First-principles data

HSE06 hybrid DFT gives the (001) surface of Ti2Rh3 in I4/mmm (14.9 Å film) (remark: doubtful: it includes the strain energy of another functional's geometry) a surface energy of 1.7 J/m2.